Computed values

| Crystal | Symmetry | System | Functional | Core-electron binding energy (CEBE) measured from the VB top [eV] |
|---|---|---|---|---|
| kagome-staircase V2Ni3O8 | - | inner-shell 1s electrons of O atoms | r2SCAN+U | 528.41 |
| gamma-Ca2SiO4 | Pnma, no. 62 | inner-shell 2p3/2 electrons of Si atoms | HSE06 | 97.98 |
| barium hafnium titanium oxide Ba4HfTi3O12 | I4mm, no. 107 | inner-shell 3d5/2 electrons of Ba atoms | HSE06 | 772.70 |
| zinc-blende BeSe | - | inner-shell 3d5/2 electrons of Se atoms | HSE06 | 52.83 |